According to r2SCAN+rVV10, La5PdBi2 [Pnma, No. 62] has a states at the Fermi level per eV per atom of its element (La 5d) of 0.98, a states at the Fermi level per eV per atom of its element (La 4f) of 0.098, a states at the Fermi level per eV per atom of its element (Pd 4d) of 0.16, a states at the Fermi level per eV per atom of its element (Bi 6s) of 0.011 and a states at the Fermi level per eV per atom of its element (Bi 6p) of 0.12. At the DFT-r2SCAN level, La6FeAg2 [P21/c, No. 14] shows a states at the Fermi level per eV per atom of its element (La 5d) of 1.14, a states at the Fermi level per eV per atom of its element (La 4f) of 0.11, a states at the Fermi level per eV per atom of its element (Fe 3d) of 0.52 and a states at the Fermi level per eV per atom of its element (Ag 4d) of 0.049. At the DFT-r2SCAN level, YCuIn2 [I4/mmm, No. 139] shows a states at the Fermi level per eV per atom of its element (Y 4d) of 0.40, a states at the Fermi level per eV per atom of its element (Cu 3d) of 0.058, a states at the Fermi level per eV per atom of its element (In 5s) of 0.053 and a states at the Fermi level per eV per atom of its element (In 5p) of 0.23. According to DFT-r2SCAN, Sr2Au2Sn [C2/c, No. 15] has a states at the Fermi level per eV per atom of its element (Sr 4d) of 0.24, a states at the Fermi level per eV per atom of its element (Au 5d) of 0.041, a states at the Fermi level per eV per atom of its element (Sn 5s) of 0.028 and a states at the Fermi level per eV per atom of its element (Sn 5p) of 0.21. At the DFT-r2SCAN level, PrAu2In4 [Pnma, No. 62] shows a states at the Fermi level per eV per atom of its element (Pr 5d) of 0.59, a states at the Fermi level per eV per atom of its element (Au 5d) of 0.059, a states at the Fermi level per eV per atom of its element (In 5s) of 0.063 and a states at the Fermi level per eV per atom of its element (In 5p) of 0.21. According to r2SCAN+U, BaLa2Mn3O9 [P-3c1, No. 165] has a states at the Fermi level per eV per atom of its element (Ba 5d) of 0.001, a states at the Fermi level per eV per atom of its element (La 5d) of 0.003, a states at the Fermi level per eV per atom of its element (La 4f) of 0.001, a states at the Fermi level per eV per atom of its element (Mn 3d) of 0.16 and a states at the Fermi level per eV per atom of its element (O 2p) of 0.041. According to DFT-r2SCAN, Co5RhGa6 [Cmmm, No. 65] has a states at the Fermi level per eV per atom of its element (Co 3d) of 0.42, a states at the Fermi level per eV per atom of its element (Rh 4d) of 0.25, a states at the Fermi level per eV per atom of its element (Ga 4s) of 0.012 and a states at the Fermi level per eV per atom of its element (Ga 4p) of 0.12. At the r2SCAN+rVV10 level, Ba2Ni2Si [R-3m, No. 166] shows a states at the Fermi level per eV per atom of its element (Ba 5d) of 0.63, a states at the Fermi level per eV per atom of its element (Ni 3d) of 0.41 and a states at the Fermi level per eV per atom of its element (Si 3p) of 0.30. At the DFT-r2SCAN level, Yb3Cu4Ge4 [Immm, No. 71] shows a states at the Fermi level per eV per atom of its element (Yb 5d) of 0.37, a states at the Fermi level per eV per atom of its element (Yb 4f) of 3.49, a states at the Fermi level per eV per atom of its element (Cu 3d) of 0.15, a states at the Fermi level per eV per atom of its element (Ge 4s) of 0.016 and a states at the Fermi level per eV per atom of its element (Ge 4p) of 0.40. According to DFT-r2SCAN, Sc3AuC [P-6, No. 174] has a states at the Fermi level per eV per atom of its element (Sc 3d) of 1.12, a states at the Fermi level per eV per atom of its element (Au 5d) of 0.069 and a states at the Fermi level per eV per atom of its element (C 2p) of 0.14. At the DFT-r2SCAN level, Ni5Si2 [C2/c] shows a states at the Fermi level per eV per atom of its element (Ni 3d) of 0.50 and a states at the Fermi level per eV per atom of its element (Si 3p) of 0.24. At the DFT-r2SCAN level, Ca2RhB10 [Pbam, No. 55] shows a states at the Fermi level per eV per atom of its element (Ca 3d) of 0.093, a states at the Fermi level per eV per atom of its element (Rh 4d) of 0.31 and a states at the Fermi level per eV per atom of its element (B 2p) of 0.17.